* bare Cu(111) slab, C atom (bonded to N and 3 C) of intact adsorbed tBuNH2, coverage 1.14 per nm²: r2SCAN+rVV10 bond length C-N 1.50 Å, shortest bond length C-C 1.52 Å, longest bond length C-C 1.53 Å, height above the adsorbate-free surface's top heavy atom 3.4 Å